amorphous SiO2 with 4.1 OH per nm², reaction O-H* + MoO2Br2 → O-MoO2Br* + HBr at a full inhibitor layer of (dimethylamino)trimethylsilane (bound by SiMe3(NMe2) + H* → SiC3H9* + C2H7N; 2.8 per nm²), 1.45 nm² cell
functional: r2SCAN+rVV10
remark: one patch of a glass that a learned potential made; the slab has a lower form
Bader charge of the reacting O atom at the transition state: -1.39 e
Bader charge of the reacting H atom at the transition state: 0.46 e
Bader charge of the reacting Mo atom at the transition state: 2.47 e
Bader charge of the reacting Br atom at the transition state: -0.50 e